Calculated properties

formula; symmetry; system; method; remark; result; measured
1T-palladium ditelluride; -; -; r²SCAN; -; "unit cell dimension a 4.067 Å; c 5.254 Å"; a = 4.037, c = 5.126 Å (Cd(OH)2 type, 293 K, X-ray powder diffraction)
Ga7AlP7As; #8; neutral P on the Ga site (P_Ga) (site 3 of 7), pure-element reservoirs, 32-atom supercell; DFT-LDA; doubtful: it includes the strain energy of another functional's geometry; formation enthalpy 2.5 eV; -
FeCoNi3; #63; -; HISS; -; "density of electronic states g(E) within roughly 0.2 eV on either side of the Fermi level 0.316 states/eV per atom; near-E_F spin polarization -34.93 %; largest on-site spin moment 3.424 μB"; -
TiRh2Sn; #139; -; OFR2; -; "density of electronic states g(E) within roughly 0.2 eV on either side of the Fermi level 0.549 states/eV per atom; mean carrier speed at the Fermi energy 2.423 10⁵ m/s"; -
AgInSn(110) surface; #216; 9.3 Å thin film; PET-MAD-S 1.6 (machine-learned potential); -; specific surface energy 0.6 J m-2; -
La2Y3SbO8I2; #107; -; SevenNet-l3i5 (machine-learned potential); -; "modulus of rigidity (Hill average) 18.78 GPa; VRH-averaged elastic modulus E 51.16 GPa; max. Γ phonon freq. (computed cell) 608.8 cm⁻¹; excess enthalpy over a mechanical mixture of P4/mmm LaY2O4I and P4/mmm LaSb2O4I -23.56 meV per atom; Poisson's ratio (Hill) 0.362"; -
ZrMoN2; Pnma; B substituting for N (next to 3 Mo and 3 Zr), 1 in 16; TM; -; density of electronic states g(E) within roughly 0.4 eV on either side of the Fermi level 0.264 states/eV per atom; -
BaCoSO; P21/m; As substituting for S, 1 in 8; BEEF-vdW; doubtful: it includes the strain energy of another functional's geometry; substitution energy 2.2 eV; -
Hf5Ga(010) surface; #65; 13.1 Å thin film; r2SCAN+SOC; -; density of electronic states g(E) within roughly 0.2 eV on either side of the Fermi level 1.384 states/eV per atom; -
AuCuIn2Te4; I-42m; Hg substituting for Au, 1 in 5; r²SCAN; doubtful; substitution energy 0.2 eV; -
KInCl3; R3; Br substituting for Cl (site 2 of 2), 16.7% Br; PBE0; -; "computed largest energy gap near the Fermi level 3.765 eV; computed E_LUMO − E_HOMO 3.765 eV"; -
MnFe2Ni(11-20) surface; #166; 7.3 Å thin film; r²SCAN; -; magnetic moment per atom 2.6 μ_B/atom; -
Ti3WRu4; #166; -; GGA-PBEsol; -; formation enthalpy -0.5 eV per atom; -
NaCd4P3; #166; -; r²SCAN; -; "unit cell dimension a 4.346 Å; c 33.45 Å; mass per unit volume 5.149 g/cm3; average nearest-neighbour interatomic distance 2.655 Å; min. internuclear distance 2.547 Å"; -
RhCoP(100) surface; #129; 19.2 Å thin film; r2SCAN+rVV10; -; density of electronic states g(E) within roughly 0.2 eV on either side of the Fermi level 0.804 states/eV per atom; -
Cd5Se3Te2; Cm; As substituting for Te (site 1 of 2), 1 in 6; DFT-LDA; doubtful: it includes the strain energy of another functional's geometry; substitution energy 1.2 eV; -